Calculated properties

intermetallic Ti3ReNi2 (#123), uniaxial [100] strain of +1.5% | GGA-PBEsol | lowest zone-center optical phonon frequency (negative if imaginary): 98.79 cm^-1
strontium disulfide (#140) | DD-PBE0 | calculated min. direct gap: 3.255 eV
ordered Ti2Sn0.5Ge0.5AsTe2 (#121) | HSE06+D3(BJ) | bulk modulus: 111 GPa
CrB-type scandium monosilicide, uniaxial [010] strain of -3% | GGA-PBEsol | cell volume per atom: 17 Å3/atom
intermetallic WRu2Ni (#123), uniaxial [001] strain of -2% | r²SCAN+rVV10 | cell volume per atom: 13 Å3/atom
sodium indium gallium oxide Na3In2GaO6 (#162), uniaxial [0001] strain of -2% | GW (G₀W₀@r²SCAN) | calculated min. direct gap: 4.347 eV
In2Sr2O2Te3 (#12), with the lattice vectors of Sr2Bi2O2Te3 | r²SCAN (remark: doubtful) | mean electronic dielectric constant ε_∞: 8.506 | static refractive index n(0) averaged over directions: 2.917
sodium telluride NaTe (#55) | GGA-PBEsol | cell volume per atom: 28 Å3/atom
cesium actinium lanthanum selenide Cs2AcLaSe4 (#10) | GGA-PBEsol | Debye temperature from elastic constants: 182.3 K
LaBaNO (#160), biaxially strained by +1% in the (10-10) plane | MACE-MPA-0 (machine-learned potential) | cell volume per atom: 20 Å3/atom
MgBaAsBr (#129), biaxially strained by +2% in the (110) plane | vdW-DF | lowest zone-center optical phonon frequency (negative if imaginary): 30.27 cm^-1
BaCaCuIn (R3m) | GGA-PBEsol | elastic stiffness c13: 13.24 GPa | elastic stiffness c33: 14.48 GPa | elastic stiffness c44: 8.78 GPa | unscreened plasma energy averaged over polarisation directions: 2.905 eV | Drude ħω_p (ab-plane component): 3.088 eV | Drude plasma energy ħω_p along the c axis: 2.500 eV
magnesium silver indium selenide Mg2AgInSe4 (#121) | PET-OMAD-S (machine-learned potential) | bulk modulus: 48 GPa
intermetallic Rh5Pt (#65) | r²SCAN | DOS within ~0.2 eV of E_F: 1.399 states/eV per atom
intermetallic Hf3Rh2Pt (#123) | GGA-PBEsol | calculated energy band gap: 0.0 eV
Sc2Ag2AlIn (Pm) | r²SCAN+SOC | DOS within ~0.4 eV of E_F: 0.637 states/eV per atom | mixing enthalpy with respect to P-6m2 ScAgIn and P-6m2 ScAgAl: 12.29 meV/atom